Computed values

We ran PW91 on NaAg2In3S6 (space group C2/m) (remark: doubtful: it includes the strain energy of another functional's geometry) and found that its energy of mixing from NaInS2 and AgInS2 in the R-3m structure is -4.159 meV/atom.